Compound	Space group	Functional	Result
HgGaAlS4	I-4	DFT (r2SCAN)	3p-projected electron count per S site in the occupied bands 4.7; occupied S 3p band centre relative to the VBM -2.00 eV
C8H30N4O24Sc2	P-1	r2SCAN+rVV10	2p-projected electron count per N site in the occupied bands 1.8; occupied N 2p band centre relative to the VBM -7.82 eV; 1s-projected electron count per H site in the occupied bands 0.6; occupied H 1s band centre relative to the VBM -5.55 eV; 3d-projected electron count per Sc site in the occupied bands 1.1; occupied Sc 3d band centre relative to the VBM -3.14 eV
KTl2NbO4	Pmn21	r2SCAN+rVV10	4d-projected electron count per Nb site in the occupied bands 2.7; occupied Nb 4d band centre relative to the VBM -3.52 eV; 2p-projected electron count per O site in the occupied bands 4.9; occupied O 2p band centre relative to the VBM -2.48 eV
LaRh2AsP	P4/nmm	DFT (r2SCAN)	4s-projected electron count per As site in the occupied bands 1.5; normalized first moment of the occupied As 4s projected density of states about E_F -11.89 eV; 4p-projected electron count per As site in the occupied bands 3.5; normalized first moment of the occupied As 4p projected density of states about E_F -4.26 eV; 3p-projected electron count per P site in the occupied bands 3.5; normalized first moment of the occupied P 3p projected density of states about E_F -4.37 eV
CoMo3Zr2	P63/mmc	DFT (r2SCAN)	4d-projected electron count per Zr site in the occupied bands 2.9; normalized first moment of the occupied Zr 4d projected density of states about E_F -1.82 eV; 4d-projected electron count per Mo site in the occupied bands 5.3; normalized first moment of the occupied Mo 4d projected density of states about E_F -2.30 eV; 3d-projected electron count per Co site in the occupied bands 7.7; normalized first moment of the occupied Co 3d projected density of states about E_F -2.27 eV
cesium thiocyanate (CsSCN)	Pnma	r2SCAN+rVV10	5p-projected electron count per Cs site in the occupied bands 6.0; occupied Cs 5p band centre relative to the VBM -6.91 eV; 2p-projected electron count per C site in the occupied bands 2.2; occupied C 2p band centre relative to the VBM -3.63 eV; 2p-projected electron count per N site in the occupied bands 3.7; occupied N 2p band centre relative to the VBM -2.78 eV
Sn3Ni2Y	I4/mmm	DFT (r2SCAN)	4d-projected electron count per Y site in the occupied bands 2.1; normalized first moment of the occupied Y 4d projected density of states about E_F -2.39 eV; 3d-projected electron count per Ni site in the occupied bands 9.0; normalized first moment of the occupied Ni 3d projected density of states about E_F -1.92 eV; 5s-projected electron count per Sn site in the occupied bands 1.4; normalized first moment of the occupied Sn 5s projected density of states about E_F -7.86 eV
YAsSe	P4/nmm	DFT (r2SCAN)	4d-projected electron count per Y site in the occupied bands 1.9; 4s-projected electron count per As site in the occupied bands 1.7; normalized first moment of the occupied As 4s projected density of states about E_F -10.48 eV; 4p-projected electron count per As site in the occupied bands 3.4; normalized first moment of the occupied As 4p projected density of states about E_F -2.79 eV; 4p-projected electron count per Se site in the occupied bands 4.6
Sn3GaZn4Sr2	P-4m2	DFT (r2SCAN)	3d-projected electron count per Zn site in the occupied bands 10; normalized first moment of the occupied Zn 3d projected density of states about E_F -7.71 eV; 4s-projected electron count per Ga site in the occupied bands 1.6; normalized first moment of the occupied Ga 4s projected density of states about E_F -5.78 eV; 4p-projected electron count per Ga site in the occupied bands 2.8; normalized first moment of the occupied Ga 4p projected density of states about E_F -2.80 eV
Sn4Ir3MgLa2	P-4m2	DFT (r2SCAN)	5d-projected electron count per La site in the occupied bands 2.1; normalized first moment of the occupied La 5d projected density of states about E_F -2.26 eV; 4f-projected electron count per La site in the occupied bands 0.2; normalized first moment of the occupied La 4f projected density of states about E_F -1.63 eV; 5d-projected electron count per Ir site in the occupied bands 8.2; normalized first moment of the occupied Ir 5d projected density of states about E_F -2.38 eV
ZrThF8	P21/c	DFT (r2SCAN)	6d-projected electron count per Th site in the occupied bands 1.1; occupied Th 6d band centre relative to the VBM -2.80 eV; 5f-projected electron count per Th site in the occupied bands 0.5; occupied Th 5f band centre relative to the VBM -1.90 eV; 4d-projected electron count per Zr site in the occupied bands 1.4; occupied Zr 4d band centre relative to the VBM -2.94 eV
YSr4S5	I4/m	r2SCAN+rVV10	4d-projected electron count per Y site in the occupied bands 1.9; 3p-projected electron count per S site in the occupied bands 5.2; normalized first moment of the occupied S 3p projected density of states about E_F -4.51 eV
Sn6Au2Ir	Immm	DFT (r2SCAN)	5d-projected electron count per Ir site in the occupied bands 8.2; normalized first moment of the occupied Ir 5d projected density of states about E_F -3.03 eV; 5d-projected electron count per Au site in the occupied bands 9.6; normalized first moment of the occupied Au 5d projected density of states about E_F -5.55 eV; 5s-projected electron count per Sn site in the occupied bands 1.6; normalized first moment of the occupied Sn 5s projected density of states about E_F -7.42 eV
Cu3AuS2	R-3m	DFT (r2SCAN)	3d-projected electron count per Cu site in the occupied bands 9.7; occupied Cu 3d band centre relative to the VBM -1.49 eV; 5d-projected electron count per Au site in the occupied bands 9.6; occupied Au 5d band centre relative to the VBM -3.10 eV; 3p-projected electron count per S site in the occupied bands 4.9; occupied S 3p band centre relative to the VBM -4.05 eV
AsBr5Cl6	P-1	r2SCAN+rVV10	4s-projected electron count per As site in the occupied bands 1.4; occupied As 4s band centre relative to the VBM -12.65 eV; 4p-projected electron count per As site in the occupied bands 2.4; 4p-projected electron count per Br site in the occupied bands 4.9; occupied Br 4p band centre relative to the VBM -2.18 eV; 3p-projected electron count per Cl site in the occupied bands 5.3
PdTiBaAs2	I-4m2	DFT (r2SCAN)	5p-projected electron count per Ba site in the occupied bands 6.0; occupied Ba 5p band centre relative to the VBM -14.28 eV; 3d-projected electron count per Ti site in the occupied bands 2.8; occupied Ti 3d band centre relative to the VBM -2.22 eV; 4d-projected electron count per Pd site in the occupied bands 9.3; occupied Pd 4d band centre relative to the VBM -3.42 eV
CdAgK2Br5	Cmc21	r2SCAN+rVV10	4p-projected electron count per Br site in the occupied bands 5.7; occupied Br 4p band centre relative to the VBM -1.73 eV
Ni3Mo2O11Te	C2/m	r2SCAN+U	3d-projected electron count per Ni site in the occupied bands 8.2; occupied Ni 3d band centre relative to the VBM -2.49 eV; 4d-projected electron count per Mo site in the occupied bands 3.3; occupied Mo 4d band centre relative to the VBM -4.54 eV; 5s-projected electron count per Te site in the occupied bands 1.3; occupied Te 5s band centre relative to the VBM -8.17 eV
SnCu2Tl3Br9	P-3m1	r2SCAN+rVV10	6s-projected electron count per Tl site in the occupied bands 2.0; normalized first moment of the occupied Tl 6s projected density of states about E_F -4.69 eV; 6p-projected electron count per Tl site in the occupied bands 0.7; 3d-projected electron count per Cu site in the occupied bands 9.7; normalized first moment of the occupied Cu 3d projected density of states about E_F -1.78 eV; 5s-projected electron count per Sn site in the occupied bands 1.5
Hf4Se5S	C2/m	DFT (r2SCAN)	5d-projected electron count per Hf site in the occupied bands 3.0; 4p-projected electron count per Se site in the occupied bands 4.5; normalized first moment of the occupied Se 4p projected density of states about E_F -3.68 eV; 3p-projected electron count per S site in the occupied bands 4.3; normalized first moment of the occupied S 3p projected density of states about E_F -7.04 eV
NpRb5F9	Cmc21	r2SCAN+U	4p-projected electron count per Rb site in the occupied bands 6.0; occupied Rb 4p band centre relative to the VBM -9.09 eV; 6d-projected electron count per Np site in the occupied bands 1.2; occupied Np 6d band centre relative to the VBM -4.04 eV; 5f-projected electron count per Np site in the occupied bands 3.6; occupied Np 5f band centre relative to the VBM -0.84 eV
In4BaSe7	Pmn21	r2SCAN+rVV10	5p-projected electron count per Ba site in the occupied bands 6.0; occupied Ba 5p band centre relative to the VBM -13.09 eV; 5s-projected electron count per In site in the occupied bands 1.0; occupied In 5s band centre relative to the VBM -5.82 eV; 5p-projected electron count per In site in the occupied bands 1.6; 4p-projected electron count per Se site in the occupied bands 4.6
ZrCu3Cs2F12	R-3m	r2SCAN+U	2p-projected electron count per F site in the occupied bands 5.7; occupied F 2p band centre relative to the VBM -2.84 eV
Mo3Te2S4	P3m1	r2SCAN+rVV10	4d-projected electron count per Mo site in the occupied bands 5.2; normalized first moment of the occupied Mo 4d projected density of states about E_F -3.66 eV; 5s-projected electron count per Te site in the occupied bands 1.8; normalized first moment of the occupied Te 5s projected density of states about E_F -11.64 eV; 5p-projected electron count per Te site in the occupied bands 4.0; normalized first moment of the occupied Te 5p projected density of states about E_F -3.61 eV